{"compound": "triclinic K2BaGeSSe3", "space_group": "P1, triclinic", "system": "on the lattice of BaAg2GeSSe3", "method": "evGW0@r2SCAN", "calculated smallest direct gap [eV]": 3.215}
{"compound": "monoclinic Ti3PbO7", "space_group": "P2_1/m, monoclinic", "system": "-2% uniaxial strain along [100]", "method": "DFT-PBEsol", "calculated smallest direct gap [eV]": 2.377}
{"compound": "triclinic C12H4I4Se2S4", "space_group": "P-1, triclinic", "method": "HSE06+D3(BJ)", "calculated smallest direct gap [eV]": 0.275}
{"compound": "monoclinic ordered In0.5Ga0.5Cl3", "space_group": "C2, monoclinic", "method": "DFT (LDA)", "calculated smallest direct gap [eV]": 3.505}
{"compound": "pyrochlore Pb2Ta2O7", "space_group": "Fd-3m", "method": "DFT-HSE06", "calculated smallest direct gap [eV]": 2.620}
{"compound": "ScZn3AlO6", "space_group": "R3m", "method": "DFT-r2SCAN", "calculated smallest direct gap [eV]": 2.599}
{"compound": "orthorhombic MgSrSi", "space_group": "Pnma, orthorhombic", "system": "+2% uniaxial strain along [100], other dimensions held", "method": "revM11", "calculated smallest direct gap [eV]": 4.404}
{"compound": "monoclinic ordered RbTe0.75Se0.25", "space_group": "Pm, monoclinic", "system": "-3% biaxial strain in the (001) plane", "method": "DFT (LDA)", "calculated smallest direct gap [eV]": 0.635}
{"compound": "orthorhombic Sn2Pb5S7", "space_group": "Immm, orthorhombic", "system": "on the lattice of Pb5Sn2Se7", "method": "DFT-PBEsol", "calculated smallest direct gap [eV]": 0.178}
{"compound": "tetragonal ordered Ba0.8Ca0.2O", "space_group": "I4/m, tetragonal", "method": "B3LYP+SOC", "calculated smallest direct gap [eV]": 3.936}
{"compound": "trigonal ZnMgSrF6", "space_group": "P312, trigonal", "system": "+1% biaxial strain in the (0001) plane", "method": "DFT-HSE06", "calculated smallest direct gap [eV]": 7.783, "energy relative to the unstrained cell [meV/atom]": 0.767, "mean in-plane stress, positive in tension [GPa]": 1.108}
{"compound": "triclinic C4H4Br2", "space_group": "P-1, triclinic", "method": "HSE06+D3", "calculated smallest direct gap [eV]": 3.981, "hole mass (harmonic mean over directions) [m_e]": 2.953}
{"compound": "C2H6Cd", "space_group": "P21/c", "system": "at 2 GPa", "method": "SCAN0", "calculated smallest direct gap [eV]": 5.864}
{"compound": "triclinic C10H16N2S2", "space_group": "P-1, triclinic", "system": "at 1 GPa", "method": "HSE06+D3", "calculated smallest direct gap [eV]": 3.500}
{"compound": "orthorhombic C4H10N2O4", "space_group": "Pccn, orthorhombic", "system": "-2% biaxial strain in the (010) plane", "method": "HISS", "calculated smallest direct gap [eV]": 7.975}
{"compound": "trigonal SnW2S6", "space_group": "P3m1, trigonal", "system": "-3% biaxial strain in the (0001) plane, other dimensions held", "method": "rSCAN", "remark": "doubtful: the gap is so narrow that the bands may be crossed or inverted", "calculated smallest direct gap [eV]": 1.194}